InGaZnO$_{4}$ in a low-density amorphous state at 4.75 g/cm³, O atom (bonded to 2 In, 1 Ga and 1 Zn; 1.92 Å from the defect) at interstitial H (charge +1; as a hydroxyl; nearest metals Zn at 2.3 Å, Zn at 2.4 Å, In at 2.6 Å, Zn at 2.7 Å and Ga at 2.9 Å) by LAK on r²SCAN geometries (remark: such values missed their lab check; a learned potential made the glass) → ¹⁷O C_Q 3.12 MHz